Simulation summary

Within r2SCAN (VASP, relaxed), Sb for Si in the film (site 4, with 8 Ti and 1 Si as neighbours) at a contact of amorphous Ti0.50Si0.50 on Si, sample 23 is found to have an impurity segregation energy from the bulk of -0.765 eV, an n-SBH change of 0.0637 eV and an added volume ΔV from the dopant of 5.04 Å^3.

Within r²SCAN, a (10-14) grain boundary in Ru with S in hole 2 and S for its roomy atom is found to have a per-defect segregation energy of -1.83 eV, a grain boundary formation energy of -0.272 J/m², an excess volume per unit area of 1.05 Å and a grain boundary specific resistivity of 0.9062 fΩ m².

a single O hop via Si⁰-Si²⁺-O (Si(001)/SiO2 interface, model B, entry #35, r(Si-Si) = 2.42 Å, θ(Si-O-Si) = 145°, q = +1) was studied in PET-MAD (a learned potential), where its formation energy referenced to the atom in crystalline Si and the host in the same charge state equals -1.59 eV and its energy barrier for the hop equals 6.23 eV.

Within kinetic Monte Carlo on PET-MAD (a learned potential), O/Zr(0001) (30 L O2 at 400 K) is found to have a coverage of adsorbed oxygen of 0.92 ML.